formula & space group & case & functional & remark & result \\
\hline
intermetallic ZrCoCu2 & I4/mmm, tetragonal & - & PBEsol & - & average DOS within approximately ±0.2 eV of the Fermi level 0.348 states/eV per atom; average Fermi velocity 4.534 10⁵ m/s; isotropic shear modulus μ (Hill approximation) 51.19 GPa; Young's modulus (Voigt–Reuss–Hill average) 139.4 GPa; c11 213.4 GPa; c12 171.0 GPa \\
TiV2C2 & Immm & - & MACE-MPA-0 (machine-learned potential) & without LO-TO splitting & maximum zone-center phonon frequency (no LO-TO splitting) 655 cm^-1 \\
indium aluminum nitride InAl2N3 & Cc, monoclinic & (010) surface, 4.9-Å-thick slab & PBEsol & - & electron affinity 4.09 eV \\
intermetallic ZrTiCu & P4/nmm, tetragonal & (100) surface, 4.6-Å-thick slab & r2SCAN & - & workfunction 3.58 eV \\
In5AsSb4 & Cm & neutral As-on-In antisite (next to 2 As and 2 Sb), 30-atom cell & r2SCAN & - & mean outward NN displacement Δr around the defect -0.035 Å; max. displacement of host atoms 0.145 Å \\
yttrium molybdenum oxide YMoO3 & Pnma, orthorhombic & (100) surface, 11.8-Å-thick slab & PBEsol & not the ground state; doubtful & workfunction 3.69 eV \\
intermetallic Pd2AuSn4 & C2/m, monoclinic & - & PET-OMat-S (machine-learned potential) & without LO-TO splitting & maximum zone-center phonon frequency (no LO-TO splitting) 176 cm^-1 \\
platinum antimonide Pt7Sb & Fm-3m, cubic & In incorporated on the Sb sublattice, 25% In substitution & r2SCAN & - & a-axis lattice constant 7.983 Å; avg. dopant–NN distance (12 neighbors) 2.821 Å; ΔV/V (per-atom volumes) -0.244 % \\
half-Heusler TiPtGe & - & Y incorporated on the Ti sublattice, 1 of 8 replaced & PBEsol & doubtful & total magnetic moment per cell 0.341 μB; maximum atom-resolved spin moment 0.032 μB \\
CaGa2As2O7 & R32, rhombohedral & - & r2SCAN & - & cell volume per atom 15.3 Å3/atom \\
intermetallic MgMo2Rh3 & P4/mmm, tetragonal & - & MVS & - & calculated band gap Eg 0.00 eV \\
Sr2PtNSb & P4/mmm, tetragonal & Pb incorporated on the Sb sublattice, 1 of 6 replaced & r2SCAN & - & average DOS within approximately ±0.4 eV of the Fermi level 0.296 states/eV per atom \\
hafnium vanadium bromide HfVBr6 & P-31m, trigonal & neutral Li in an interstitial position, 24 atoms per supercell & vdW-DF-C09 & - & total magnetic moment per cell 8 μB; maximum atom-resolved spin moment 2.387 μB \\
calcium aluminum telluride CaAl2Te4 & P4/nbm, tetragonal & - & r2SCAN & - & cell volume per atom 32.1 Å3/atom \\
Ti2Mo2S5Te3 & P3m1, trigonal & - & r2SCAN+rVV10 & - & average DOS within approximately ±0.4 eV of the Fermi level 0.403 states/eV per atom \\
Ag5SbS4 & Cmc21 & Pb substituting for Sb, 1 in 4 & BEEF-vdW & doubtful: it includes the strain energy of another functional's geometry & substitution energy 0.18 eV \\
Hf2CSb & P63/mmc, hexagonal & neutral C monovacancy, 32-atom cell, chemical potentials of the pure elements & MS0 & doubtful: it includes the strain energy of another functional's geometry & defect formation enthalpy ΔHf 2.89 eV \\
LaTeO4F & C2/m, monoclinic & (110) surface, 11.8-Å-thick slab & PBEsol & - & electron affinity 5.66 eV \\
CuAl2AsSe2 & I-4m2, tetragonal & (100) surface, 5.9-Å-thick slab & PBEsol+D3(BJ) & - & workfunction 4.68 eV \\
BaAgCuSeS & C2/m, monoclinic & - & r2SCAN+SOC & - & calculated band gap Eg 1.39 eV \\
titanium nickel arsenide Ti3Ni4As4 & I-42m, tetragonal & P incorporated on the As sublattice (site 2 of 2), 1 of 12 replaced & HSE06 & doubtful: it includes the strain energy of another functional's geometry & substitution energy -0.27 eV \\
NaCl-type ThN & - & (001) surface, 10.2-Å-thick slab & HSE06 & doubtful: it includes the strain energy of another functional's geometry & surface energy per unit area 1.22 J/m^2 \\
HfZrTaTiO8 & P2 & - & PBEsol & - & net magnetization 0.05 Bohr magnetons per atom \\
Ac2SiBr2 & P-3m1, trigonal & - & rVV10 & - & cell volume per atom 36.4 Å3/atom \\
BaSiO3 & R-3m & Ni substituting for Si (site 1 of 2), 8.33% Ni & LDA & doubtful & calculated widest DOS gap near the Fermi level EF 1.874 eV \\
rubidium strontium zinc sulfide Rb2SrZn2S4 & C2/m, monoclinic & - & DD-r2SCANH & - & calculated band gap Eg 4.07 eV \\
Al4NPAs2 & Pmm2 & S substituting for N, 1 in 4 & OFR2 & - & average DOS within approximately ±0.4 eV of the Fermi level 0.091 states/eV per atom \\
platinum palladium telluride PtPd2Te6 & P-3m1, trigonal & neutral Pt monovacancy, 36 atoms per supercell & HSE06 & - & average DOS within approximately ±0.4 eV of the Fermi level 0.355 states/eV per atom \\
intermetallic Ba2MgGa4Al3 & C222, orthorhombic & Pb incorporated on the Ga sublattice (site 3 of 3), 1 of 12 replaced & PBEsol & - & average DOS within approximately ±0.4 eV of the Fermi level 0.296 states/eV per atom \\
CaLa4Te5 & I4/mmm & - & LDA & - & average DOS within approximately ±0.2 eV of the Fermi level 0.534 states/eV per atom \\
tungsten molybdenum selenide WMo2Se6 & - & neutral Se antisite on the Mo site (site 1 of 2) in a sheet, 27 atoms per supercell & HSE06 & - & electron affinity 4.71 eV \\
Hf2FeIr2CuGa2 & P-4m2, tetragonal & Zr incorporated on the Hf sublattice, 25% Zr substitution & HSE06 & - & average DOS within approximately ±0.4 eV of the Fermi level 0.353 states/eV per atom; spin polarization around the Fermi energy 34.25 %; total magnetic moment per cell 4.729 μB; maximum atom-resolved spin moment 2.798 μB \\